DFT results

| crystal | space group | method | remark | energy relative to the P-4m2 phase [meV atom⁻¹] |
|---|---|---|---|---|
| tetragonal HfTiO<sub>4</sub> (hafnium titanium oxide) | #88 | GGA-PBEsol | - | -101.8 |
| M-YTaO<sub>4</sub> | #15 | DFT-LDA | doubtful: it includes the strain energy of another functional's geometry | -186.1 |
| trigonal CdZnTe<sub>2</sub> (cadmium zinc telluride) | #156 | GGA-PBE | - | 12.47 |
| rhombohedral MgZnO<sub>2</sub> (magnesium zinc oxide) | #166 | r²SCAN | doubtful: it includes the strain energy of another functional's geometry | -29.63 |
| orthorhombic HfZrS<sub>4</sub> (hafnium zirconium sulfide) | #65 | DFT-LDA | doubtful: it includes the strain energy of another functional's geometry | -81.86 |
| monoclinic HfZrO<sub>4</sub> (hafnium zirconium oxide) | #14 | BLYP | - | -31.72 |
| rhombohedral CdZnSe<sub>2</sub> (cadmium zinc selenide) | #160 | GGA-PBE | - | 11.22 |
| rhombohedral Zn<sub>2</sub>SeTe | #160 | r²SCAN | - | 5.15 |